Calculated properties

Task: estimate the PBE0-D3(BJ)//ωB97X-D3(BJ) result for the gas-phase abstraction Mo((CH3)3CN)2Cl2 + H → Mo((CH3)3CN)2Cl + HCl (remark: the same calculation in ωB97M-V missed its lab check on activation energies; the saddle lies below the separated products).
Answer: ΔH‡ (298 K, doublet path, vs. separated reactants) -17.0 kJ/mol

Q: What does rev-vdW-DF2 + harmonic transition-state theory give for B penetration into Mo(111) (1.9 B nm⁻², initial state: lowest-energy site ≤ 2.15 Å deep, final state: lowest-energy site 2.15–4.3 Å deep) (remark: not checked against measurements; a host atom moved far off its site)?
A: The log10 k (k in s⁻¹) at 200 °C is -10.4, the log10 k (k in s⁻¹) at 300 °C is -6.4 and the log10 k (k in s⁻¹) at 400 °C is -3.6.

Task: estimate the G0W0@ωB97X-D3(BJ)//ωB97X-D3(BJ) result for gaseous TiO (name: titanium monoxide) (remark: not checked against measurements).
Answer: electron binding energy of occupied level 1, numbered downward from the highest with degenerate levels taken together 7.0 eV, electron binding energy of occupied level 2, numbered downward from the highest with degenerate levels taken together 8.3 eV, electron binding energy of occupied level 3, numbered downward from the highest with degenerate levels taken together 11.5 eV, electron binding energy of occupied level 4, numbered downward from the highest with degenerate levels taken together 11.5 eV, electron binding energy of occupied level 5, numbered downward from the highest with degenerate levels taken together 26.1 eV and electron binding energy of occupied level 6, numbered downward from the highest with degenerate levels taken together 26.6 eV

Q: What does r²SCAN give for an O atom (bonded to 4 Zn; to 1 In and 3 Zn without the defect; 3.90 Å from the defect) at interstitial H (charge -1; as a hydroxyl; nearest metals Zn at 2.3 Å, Zn at 2.4 Å, Zn at 2.4 Å, In at 2.7 Å and Zn at 2.8 Å) in indium zinc oxide (amorphous, 1 In per 3 Zn) (remark: not checked against measurements; a learned potential made the glass; it may ionize in a larger cell; metals trap two of the electrons, and in HSE06 such forms are almost never as stable as charge +1; includes a lasting rearrangement of the glass; without the cell's charged background, about 0.2 eV higher per unit of positive charge; with the core hole its sign may differ)?
A: The O 1s binding energy shift in the initial-state approximation, relative to the O mean in the pristine film is -0.57 eV and the defect-induced initial-state shift in the O 1s binding energy of the same atom is -0.30 eV.

Q: What does r²SCAN+rVV10 give for the reaction Ga (second layer) + Si (top layer) → Ga (top layer) + Si (second layer) (direct exchange between the top two layers; the two bonded atoms swap places directly, with no adatom or vacancy to help) on clean Si(001)-2×1, strained by −3.0% in its plane (2.22 nm² cell) (remark: not checked against measurements; the reference surface relaxed to a lower form)?
A: The forward activation energy is 0.99 eV.

Q: What does r²SCAN give for the Si-C pair (Si on Cu's site and interstitial C) in CuAl2 (I4/mcm) (θ phase structure, 96-site supercell, 3.83 Å apart, sharing 1 host neighbour, C beside 4 Al)?
A: The closest C-Al contact is 1.95 Å.

Task: estimate the ωB97M-V/C-PCM//B3LYP-D4 result for H3PO4-induced splitting of Ga(OH)2(H2O)-PH2 (GaP model cluster) at its Ga–P bond under aqueous conditions (plus 4 explicit H2O, etchant conc. 1 M, route beginning with attachment of the incoming group to the metal) (remark: this method missed its lab check; in ωB97M-V/SMD it lies below a neighboring minimum, so is no barrier from that side; includes the metal's uptake of water; the metal may hold too few waters).
Answer: Gibbs free energy of TS3 (Ga-P bond cleavage) relative to the separated reactants at 25 °C -29.6 kJ/mol

Q: What does optB86b-vdW give for monolayer PtS2 on a polar monolayer of CuGaP2Se6 (√3×√3 on 1×1 cells, rotated by 30°, the polar layer strained to fit, the polar layer's dipole away from PtS2, which lies on its side without the Cu) (remark: not checked against measurements; the polarity is only the starting one, as the polar layer doesn't keep both)?
A: The energy of the valence band top measured from the vacuum level above is -5.469 eV and the CBM energy referenced to the top-surface vacuum level is -4.802 eV.

Task: estimate the RPBE//rev-vdW-DF2 result for the reaction Al(CH3CH(CH2)CH3)(acac)* → Al(CH3CH(CH2)CH3)* + acac* on Al/Ru-terminated RuAl(110) (acac: acetylacetonate) (remark: DFT didn't follow the whole path).
Answer: forward activation barrier from the adsorbed reactant 0.73 eV

Task: estimate the r²SCAN+rVV10 result for the ligand transfer O* + TiF4 → O-TiF3* + F*, which hands F to a top Al atom (originally bonded to 3 O) on Al2O3(0001) (α phase, bare surface) (cell area 1.37 nm²) (remark: not checked against measurements; a higher saddle may lie on the way).
Answer: E(TS) − E(adsorbed state) 0.14 eV, energy of the TS referenced to the separated reactants -4.42 eV and energy barrier for the back reaction 0.12 eV

Q: What does HSE06 (partly with r²SCAN force constants) + T-matrix give for Nb on Ge's site in zinc-blende GeSi (F-43m) (ordered model, charge -1, 2 unpaired electrons) (remark: not checked against measurements; leaves out scattering by the defect's spin or reorientation; from a small supercell, whose images affect the defect strongly; the real, disordered material conducts heat much less well)?
A: The lowest resonance frequency of phonon scattering from scattering phase shifts, sharp and broad resonances alike is 2.4 THz.

Q: What does r²SCAN+rVV10 give for a freestanding (010)-oriented brookite (Pbca) TiO2 film 6 cation layers thick (2 adsorbed H2O per face per 47 Å² surface unit cell, indices based on a 9.2 × 5.4 × 5.1 Å unit cell) (remark: not checked against measurements; these methods wrongly put other TiO2 phases below rutile)?
A: The E_rel (refs. bulk P42/mnm rutile and free H2O, 0 K) is 70.5 meV per cation and the ΔE_bulk of the parent crystal vs. rutile (P42/mnm) is -15.8 meV per cation.

Q: What does r²SCAN+rVV10 give for Nb on Ge's site in Ge4Se3S (P-1) (an ordered alloy, on the 2i site with 1 S + 2 Se neighbours at a mean 2.53 Å)?
A: The nearest-neighbour Nb–S distance, charge state -1 is 2.54 Å, the magnitude of the Nb displacement from its lattice site for defect charge -1 is 0.78 Å, the nearest-neighbour Nb–S distance, charge state -2 is 2.53 Å and the magnitude of the Nb displacement from its lattice site for defect charge -2 is 0.82 Å.

Task: estimate the ωB97X-D3(BJ) result for the gas-phase abstraction Ir(Me-amd)(CO)2 + OH → Ir(CH3NC(CH2)NCH3)(CO)2 + H2O (Me-amd: N,N'-dimethylacetamidinate).
Answer: ΔS of reaction at 1 bar and 298 K 2.9 J/(mol K) and ΔZPVE from reactants to products -1.9 kJ/mol

Task: estimate the r²SCAN-D4//ωB97X-D3(BJ) result for an intermediate of the gas-phase addition Nb((CH3)3CN)(N(CH3)2)3 + BH3 → NbH(BH2NC(CH3)3)(N(CH3)2)3 (on the singlet surface, new bonds made with the old ones still present) (remark: not checked against measurements).
Answer: relative enthalpy at 298 K (vs. separated reactants) -171.7 kJ/mol

Q: What does transition-state theory with Eckart tunneling on PBE0-D3(BJ)//ωB97X-D3(BJ) give for the gas-phase conversion of SiHF(CH3)2 to SiHF2CH3 via protonolysis by HF with release of CH4 (remark: the same calculation in ωB97M-V missed its lab check on rates)?
A: The log10 k_HPL at 100 °C (k in cm³/molecule/s) is -29.8, the log10 k_HPL at 200 °C (k in cm³/molecule/s) is -26.3, the log10 k_HPL at 300 °C (k in cm³/molecule/s) is -24.1 and the log10 k_HPL at 400 °C (k in cm³/molecule/s) is -22.4.

Q: What does ωB97M-V/SMD//B3LYP-D4 with 12 explicit outer waters give for Pt(NH2OH)(OH)(H2O)2⁺ (aq) (square planar, singlet, ligand bound by 1 amine N, protonated at O on N; ligand, in any protonation state: hydroxylamine)?
A: The total IAO charge of the explicit outer hydration shell is 0.33 e.

Task: estimate the HSE result for N on O's site near the interface of amorphous HfO2 on amorphous In3GaZn2O8 (6.4 Å into the amorphous In3GaZn2O8 from interface 1, at a site bonded to 1 Ga + 2 In + 1 Zn) (remark: one site in one model; includes a wider rearrangement of the stack; not converged with the cell's size; its depth differs with its charge; this method missed its lab check; includes rebonding).
Answer: vertical defect level above the valence band edge of amorphous In3GaZn2O8, charge state +5 to +4 2.52 eV, reorganisation energy released in charge state +4 after vertical charge transition from +5 1.45 eV, vertical defect level above the valence band edge of amorphous In3GaZn2O8, charge state +4 to +5 -0.16 eV, reorganisation energy released in charge state +5 after vertical charge transition from +4 1.23 eV and mass-weighted displacement ΔQ between charge states +5 and +4 5.0 amu^½ Å

Q: What does r²SCAN give for an O vacancy holding one H in amorphous In-W oxide (In:W = 14:1) (remark: a learned potential made the glass; not checked against measurements; the RPA puts such levels lower in energy; single trapped electrons weren't searched, and may be lower in hybrids; some of its traps are shallow in r2SCAN, and may ionise in a larger cell; leaves out sites that trap nothing; at some sites another trap is over 1 eV lower)?
A: The standard deviation of the (+1/-1) charge transition level over sites is 0.30 eV and the SD of the (+1/-1) CTL over sites, with any downhill hop taken in both charge states is 0.26 eV.

Q: What does r²SCAN+rVV10 give for the band of the rock of NH2 bonded to Al (mixed with the wag of NH2 bonded to Al; the lower in wavenumber of 2 such; one mode per cell) at the reacting site after the step N-H* + Hf(NMe2)4 → N-Hf(NMe2)3* + HNMe2 on (10-10) face of AlN whose topmost Al atoms each carry one NH2 and whose topmost N atoms each carry one H (simulation cell of 0.9 nm²) (remark: not checked against measurements; noisy force constants; the product may have lower forms; less sure, as it couples to atoms that were held)?
A: The IR intensity per cell with the field normal to the surface is 1.2 km/mol.

Q: What does optB86b-vdW on r²SCAN geometries give for Ge diffusing by the vacancy mechanism in zirconium monocarbide (ZrC) (Fm-3m) (on the Zr sublattice, in a pair with one Zr vacancy) (remark: the same calculation in r2SCAN missed its lab check; a lower path may be missing)?
A: The activation energy of diffusion at a fixed vacancy concentration is 1.94 eV.

Task: estimate the r²SCAN result for hexagonal SiC (4H, P6₃mc) containing 7.6×10²⁰ S atoms/cm³ in place of 1.56% of the C atoms (neutral dopants in a periodic cell, on a hexagonal site adjacent to 4 Si, pure-host r2SCAN lattice, site symmetry m, spin-orbit coupling excluded) (remark: not checked against measurements; another form is close in energy, and other methods may prefer it).
Answer: theoretical average in-gap impurity band energy relative to the VBM 2.07 eV, theoretical E_bottom(in-gap impurity band) − EV 1.75 eV, theoretical energy above the VBM of the top of the impurity band in the bandgap 2.20 eV, occupied fraction of the impurity-derived gap states 100 %, weight of the in-gap impurity states on the S site 2 % and degree of localisation of the in-gap impurity band on the atoms neighbouring S 24 %

Task: estimate the r²SCAN result for an O–H defect pair (O_{C}–H_{i}) in 4H-carborundum (P6_3mc) (cubic-like C lattice site (k), N↑ − N↓ = 1 at charge 0 and 0 at charge -1 (moments in μB), local-minimum but not lowest-energy structure at charge 0) (remark: one vibration describes it poorly; one charge would lose its carrier to a band; from an extrapolated curve; such barriers missed their lab check, and real ones can be far lower).
Answer: non-radiative electron-capture barrier by Marcus theory, starting from charge state 0 0.32 eV, classical hole-capture energy barrier from the crossing of the configuration-coordinate curves, initial charge -1 0.80 eV and nonradiative hole capture barrier in the Marcus approximation, charge state -1 before capture 0.36 eV

Q: What does r²SCAN give for Zn on the Ni site at the (011) twin boundary in MnP-type NiSi (with 1.51 solute atoms per square nanometre) (remark: not checked against measurements)?
A: The segregation energy from the same sort of site in bulk NiSi (negative if bound) at the most stable site is -0.59 eV.